Computed values

trigonal Si2CGe (space group P3m1, No. 156); LAK; N(E) within ~0.2 eV of E_F: 0.139 states/eV per atom
SnSiGe2 (space group P-4m2), +1.5% biaxial strain in the (100) plane; RPBE; N(E) within ~0.2 eV of E_F: 0.030 states/eV per atom
monoclinic SnPdCu2 (space group P2_1/m, No. 11), (001) biaxial strain, ε = -0.5%; DFT (PBEsol); N(E) within ~0.2 eV of E_F: 0.355 states/eV per atom; E_strain: 0.410 meV per atom; mean biaxial stress (tension positive): -0.856 GPa
tetragonal Pt2CoSi6 (space group I4/mmm, No. 139); r2SCAN meta-GGA; N(E) within ~0.2 eV of E_F: 0.146 states/eV per atom
monoclinic NiPtGeSi (space group Pm, No. 6), (001) biaxial strain, ε = -1.2%; AM05; N(E) within ~0.2 eV of E_F: 0.375 states/eV per atom
WC-type TaN, (0001) biaxial strain, ε = +1%; r2SCAN meta-GGA; N(E) within ~0.2 eV of E_F: 0.035 states/eV per atom
tetragonal VTaSe5 (space group I4mm, No. 107), at 3 gigapascals; r2SCAN meta-GGA; N(E) within ~0.2 eV of E_F: 0.579 states/eV per atom
Ti2CS2 (space group I4/mmm), -0.5% biaxial strain in the (001) plane; PBE+D3(BJ) (remark: doubtful); N(E) within ~0.2 eV of E_F: 0.245 states/eV per atom
SnWSe4, two-dimensional crystal; DFT-LDA; N(E) within ~0.2 eV of E_F: 0.461 states/eV per atom
monoclinic WNbAsP3 (space group Cm, No. 8); DFT (PBEsol); N(E) within ~0.2 eV of E_F: 0.401 states/eV per atom; Hill-averaged shear modulus G_H: 107.8 GPa; E_Hill: 267.3 GPa; ν (Hill average): 0.240; polycrystalline longitudinal sound velocity: 6.349 km s⁻¹; polycrystalline transverse sound velocity: 3.711 km s⁻¹
MnFeNi2 (space group C2/m); rSCAN (remark: not the ground state); N(E) within ~0.2 eV of E_F: 0.940 states/eV per atom; mean magnitude of the group velocity on the Fermi surface: 2.914 10⁵ m/s; DOS spin polarization near E_F: -68.06 %; largest local spin magnetic moment μ_spin: 3.439 Bohr magnetons
B2 PdMg, ε = +3% along [001], all other strain components zero; AM05; N(E) within ~0.2 eV of E_F: 0.406 states/eV per atom; uniaxial normal stress (compression negative): 2.642 GPa
cubic MoHfSi (space group F-43m, No. 216), cell parameters taken from HfCoSi; DFT (PBEsol) (remark: doubtful); N(E) within ~0.2 eV of E_F: 0.410 states/eV per atom
TaC (space group P63/mmc), started as NiAs type; revPBE; N(E) within ~0.2 eV of E_F: 0.412 states/eV per atom; Hill-averaged shear modulus G_H: 176.5 GPa; E_Hill: 441.8 GPa; energy relative to the rock-salt phase: 341.7 meV per atom; vs experiment: TaC (B1, Fm-3m): shear modulus = 220 GPa (300 K); TaC (Fm-3m): Young's modulus = 550 GPa
monoclinic MoVTaSi6 (space group P2, No. 3), (001) biaxial strain, ε = -2.4%; DFT (PBE); N(E) within ~0.2 eV of E_F: 0.349 states/eV per atom; E_strain: 23.34 meV per atom; mean biaxial stress (tension positive): -11.80 GPa
tetragonal PtCo6Mn (space group P4/mmm, No. 123), (100) biaxial strain, ε = -0.75%; PBE+rVV10L; N(E) within ~0.2 eV of E_F: 1.559 states/eV per atom; DOS spin polarization near E_F: -20.97 %; largest local spin magnetic moment μ_spin: 1.512 Bohr magnetons